DFT results

r2SCAN+rVV10 gives In8CuCoPd2 (#139) (remark: doubtful) a ΔH_mix relative to PdCoIn4 (P4/mmm) and PdCuIn4 (P4/mmm) of -8.621 meV/atom.